Computed values

Task: estimate the r²SCAN result for TaMoN [P4/nmm] (remark: Its bands change steeply within kT of the Fermi level, as in a semimetal, so the values depend strongly on where the functional puts the bands' edges).
Answer: resistivity at 300 K 12.0 μΩ cm

Task: estimate the r²SCAN + SOC result for hole carriers in Ca2GaGeP [P21/m] (remark: The undoped crystal's own electrons and holes change the coefficient by 10 μV/K or more up to 10¹⁹ per cm³ at 300 K, up to 10¹⁹ at 600 K and up to 10²⁰ at 900 K, and the second set's often at heavier doping and lower temperature too. Those values hang on the gap, and on giving electrons and holes the same relaxation time. r2SCAN usually makes a gap too narrow. HSE06 gives these bands a gap of 0.34 eV).
Answer: Seebeck coefficient at 900 K (doping 1e+18 per cm³) 37 μV/K, Seebeck coefficient at 900 K (doping 1e+19 per cm³) 48 μV/K and Seebeck coefficient at 900 K (doping 1e+20 per cm³) 102 μV/K

Task: estimate the r²SCAN result for Ge(SO3)2 [P21/c].
Answer: strongest infrared line 832 cm-1, strongest infrared line's intensity 1989 km/mol, total infrared intensity 7009 km/mol and highest polar longitudinal frequency 1011 cm-1

Task: estimate the r²SCAN + SOC result for holes in As2P [C2/m] (remark: The undoped crystal's own electrons and holes change the coefficient by 10 μV/K or more up to 10¹⁸ per cm³ at 900 K, and the second set's often at heavier doping and lower temperature too. Those values hang on the gap, and on giving electrons and holes the same relaxation time. r2SCAN usually makes a gap too narrow. HSE06 gives these bands a gap of 1.47 eV).
Answer: Seebeck coefficient at 300 K (doping 1e+18 per cm³) 531 μV/K, Seebeck coefficient at 300 K (doping 1e+19 per cm³) 335 μV/K, Seebeck coefficient at 300 K (doping 1e+20 per cm³) 158 μV/K and Seebeck coefficient at 300 K (doping 1e+21 per cm³) 44 μV/K

Task: estimate the r²SCAN + SOC result for YMgAl [P-62m] (remark: The undoped crystal's own electrons and holes change the coefficient by 10 μV/K or more up to 10²¹ per cm³ at 300 K, up to 10²¹ at 600 K and up to 10²¹ at 900 K, and the second set's often at heavier doping and lower temperature too. Those values, of which some even have their sign reversed, hang on the overlap, and on giving electrons and holes the same relaxation time. r2SCAN can close a real gap. HSE06 gives these bands no gap).
Answer: undoped conductivity over relaxation time (300 K) 67 ×10¹⁸ per Ω m s, undoped conductivity over relaxation time (600 K) 69 ×10¹⁸ per Ω m s and undoped conductivity over relaxation time (900 K) 74 ×10¹⁸ per Ω m s

Task: estimate the r²SCAN result for CuCoAlSe4 [P4122].
Answer: vibrational free energy (50 K) 33 meV/atom, vibrational free energy (100 K) 30 meV/atom, vibrational free energy (200 K) 12 meV/atom, vibrational free energy (298 K) -16 meV/atom, vibrational free energy (600 K) -144 meV/atom and vibrational free energy (1000 K) -374 meV/atom

Task: estimate the r²SCAN result for NaAg(NO2)2 [Fdd2].
Answer: electronic permittivity 2.82, ionic permittivity 3.51, refractive index 1.68, birefringence 0.325, reflectance below the gap 0.064 and electronic polarisability 9.89 Å³ per formula unit

Q: What does r²SCAN give for Sr2GaGeN [P21/m]?
A: The mean on site force constant (Sr) is 81 N/m, the mean on site force constant (Ga) is 179 N/m, the mean on site force constant (Ge) is 103 N/m and the mean on site force constant (N) is 139 N/m.

Q: What does PBEsol+U give for CaV3O7 [Pnma]?
A: The electronic permittivity is 3.99, the ionic permittivity is 4.06, the refractive index is 2.00, the birefringence is 0.110, the reflectance below the gap is 0.111 and the electronic polarisability is 17.1 Å³ per formula unit.

Q: What does r²SCAN+U give for Ca2AlVO5 [Cm]?
A: The mean on site force constant (Ca) is 124 N/m, the mean on site force constant (Al) is 443 N/m, the mean on site force constant (V) is 350 N/m and the mean on site force constant (O) is 213 N/m.

Task: estimate the r²SCAN+rVV10 result for Y4TeSe5 [C2/m].
Answer: mean phonon frequency (Y) 139 cm-1, mean phonon frequency (Te) 113 cm-1 and mean phonon frequency (Se) 130 cm-1

Q: What does HSE06 + SOC give for hole carriers in CaTaNbO6 [P-31c]?
A: The highest power factor over relaxation time (300 K) is 22 ×10¹⁰ W/(m K² s), the highest power factor over relaxation time (600 K) is 32 ×10¹⁰ W/(m K² s) and the highest power factor over relaxation time (900 K) is 33 ×10¹⁰ W/(m K² s).